Task: estimate the HSE06 at r2SCAN's lattice result for the (Li_Ga + B_Ga) complex in gallium mononitride (charge -1, C1 symmetry).
Answer: ⟨d(B–N)⟩ over 4 N neighbors of the defect B 1.641 angstrom and ⟨d(Li–N)⟩ over 3 N neighbors of the defect Li 1.964 angstrom